Calculated properties

Zr2SiGeTeSe (space group Pmm2) by DFT (LDA) (remark: doubtful: it includes the strain energy of another functional's geometry) -> ΔH_mix relative to Zr2Si2TeSe (P4mm) and Zr2Ge2TeSe (P4mm) 5.017 meV atom⁻¹